r2SCAN+U+rVV10 predicts that the iron rhenium oxide FeReO5 (space group #85) has a calculated energy gap of 2.1 eV.
HSE06 predicts that GeTeO4 (space group #11) has a calculated energy gap of 4.8 eV.
r2SCAN gives the yttrium nickel aluminum silicide Y3NiAl3Si2 (space group #189) a calculated energy gap of 0.0 eV.
r2SCAN gives the nickel zinc nitride Ni34Zn12N11 (space group #65) a calculated energy gap of 0.0 eV.